Simulation summary

## Cs₂AmF₆ (space group #164)
hybrid DFT (HSE06) results
calculated minimum direct band gap: 3.48 eV

## Mg₂ZnAl (space group #8)
DFT (r2SCAN) results
Re εr at 633 nm wavelength: -36
imaginary dielectric function ε2(633 nm): 19

## KAlTe2 (space group C2/c)
r2SCAN+rVV10 results
distance between the nearest aluminum and tellurium atoms: 2.61 Å
distance between the nearest potassium and tellurium atoms: 3.48 Å

## Ag₂AuZn₄ (space group #65)
DFT (r2SCAN) results
unscreened plasma energy of the conduction electrons: 6.97 eV
lowest principal unscreened plasma frequency: 6.49 eV
localized surface plasmon resonance quality factor −ε1/ε2 at 633 nm: 1.5
solar energy absorption of an opaque layer: 23 %
daylight transmittance of a 10 nm film: 32 %
spectral width of the hyperbolic regime: 0.00 eV

## La₂MgPd₅ (space group #107)
DFT (r2SCAN) results
volume-normalized absorption cross section of a small nanosphere in water (400–700 nm): 17 μm²/μm³
volume-normalized absorption cross section of a small nanosphere in water (700–1350 nm): 5.6 μm²/μm³

## Fr₂LiGaF₆ (space group #164)
DFT (r2SCAN) results
average QTAIM atomic volume of Fr: 38.5 Å^3
average QTAIM atomic volume of Li: 2.9 Å^3
average QTAIM atomic volume of Ga: 6.4 Å^3
average QTAIM atomic volume of F: 15.4 Å^3

## Ni5Ir4 (space group I4/mmm)
DFT (r2SCAN) results
DOS at the Fermi level (SOC included): 1.13 per eV per atom
atomisation energy per atom including spin-orbit effects: 5.37 eV per atom

## Y₂AuGe₂ (space group #12)
DFT (r2SCAN) results
average volume per atom: 21.4 Å3/atom

## Sc₂ZrSe (space group #63)
DFT (r2SCAN) results
interband contribution to ε2 at 0.5 eV: 25
interband contribution to ε2 at 0.75 eV: 23
interband contribution to ε2 at 1 eV: 24
interband contribution to ε2 at 1.25 eV: 21
interband contribution to ε2 at 1.5 eV: 19
interband contribution to ε2 at 2 eV: 17

## YbCu4Al8 (space group I4/mmm)
DFT (r2SCAN) results
shear modulus of elasticity: 75.4 GPa
elastic modulus: 184 GPa
Poisson ratio: 0.22
density ρ: 5.52 g cm⁻³
bulk modulus (K): 111 GPa
Ranganathan–Ostoja-Starzewski anisotropy index: 0.02

## BaPt₅Ga₂ (space group #71)
DFT (r2SCAN) results
Re εr at 633 nm wavelength: 0.29
imaginary dielectric function ε2(633 nm): 28

## Ba₂NdIrO₆ (space group #225)
DFT (r2SCAN) results
average spin moment ms per Ir site including the moments it induces: 1.98 μB

## K5H3Cl2 (space group C2/m)
r2SCAN+rVV10 shifted to the HSE06 gap results
long-wavelength index of refraction: 1.56
clamped-ion dielectric permittivity ε(∞): 2.44
real part of the complex refractive index at 589 nm: 1.59
zero-frequency electronic birefringence Δn(0): 0.003
Δn(589 nm): 0.005
V-number: 28

## La4B6O15 (space group C2/c)
r2SCAN+SOC results
r2SCAN band gap with spin-orbit coupling: 5.18 eV

## Sc₂VMoO₆ (space group #146)
r2SCAN+U results
magnitude of CQ(Mo): 0.201 MHz
highest zero-field quadrupole resonance frequency of the Mo nuclei: 0.060 MHz

## Zr4NbZn3 (space group P4/mmm)
DFT (r2SCAN) results
density of states at the Fermi energy: 0.76 per eV per atom